DFT results

Within DFT-HSE06, Cl on As's site in Ga7AlAs8 [F-43m] (an ordered alloy, on the 16e site with 4 Ga neighbours at a mean 2.46 Å, with the pure elements as reservoirs) (remark: not checked against measurements) is found to have a formation energy with Fermi level in mid gap of 0.91 eV, a most stable charge with Fermi level in mid gap of 2 e, a formation energy with Fermi level at valence band top (charge +2) of -0.57 eV and a formation energy with Fermi level at valence band top (charge 0) of 1.72 eV.
F on O's site in alpha-NbO2 [I41/a] (on the 16f site with 3 Nb neighbours at a mean 2.08 Å, with the pure elements as reservoirs) was studied in rev-vdW-DF2 with HSE06 band edges (remark: a lower state may be missing; not checked against measurements), where its formation energy with Fermi level in mid gap equals 0.08 eV and its most stable charge with Fermi level in mid gap equals 1 e.
Liᵢ in hexagonal CdSe (chemical potentials referenced to the elemental phases) was studied in DFT-HSE06 (remark: a lower state may be missing; not checked against measurements), where its formation energy with Fermi level in mid gap equals -1.45 eV, its most stable charge with Fermi level in mid gap equals 1 e and its formation energy with Fermi level at valence band top (charge +1) equals -2.24 eV.
Pt on Zn's site in ZnTe [F-43m] (with the pure elements as reservoirs) was studied in rev-vdW-DF2 with HSE06 band edges (remark: not checked against measurements), where its formation energy with Fermi level in mid gap equals 1.88 eV and its most stable charge with Fermi level in mid gap equals -1 e.
Within r2SCAN+rVV10 with HSE06 band edges, Sc_Bi in rhombohedral Bi₂Se₃ [R3̄m, no. 166] (chemical potentials referenced to the elemental phases) (remark: not checked against measurements) is found to have a formation energy with Fermi level in mid gap of -3.61 eV and a most stable charge with Fermi level in mid gap of 0.00 e.
Arᵢ in CdI2-type HfS₂ (chemical potentials referenced to the elemental phases) was studied in DFT-HSE06 (remark: a lower state may be missing; not checked against measurements), where its formation energy with Fermi level in mid gap equals 3.25 eV, its most stable charge with Fermi level in mid gap equals 0.00 e and its formation energy with Fermi level at valence band top (charge 0) equals 3.25 eV.
Within r2SCAN with HSE06 band edges, Fᵢ in ordered AlSb₀.₁₂₅As₀.₈₇₅ [F4̄3m, no. 216] (atomically ordered alloy, each species in equilibrium with its pure elemental phase) (remark: a lower state may be missing; not checked against measurements) is found to have a formation energy with Fermi level in mid gap of -3.28 eV and a most stable charge with Fermi level in mid gap of -1 e.
Cᵢ in ordered Ga₀.₇₅Al₀.₂₅P [P4̄3m, no. 215] (atomically ordered alloy, each species in equilibrium with its pure elemental phase) was studied in rev-vdW-DF2 with HSE06 band edges (remark: a lower state may be missing; not checked against measurements), where its formation energy with Fermi level in mid gap equals 4.58 eV and its most stable charge with Fermi level in mid gap equals 0.00 e.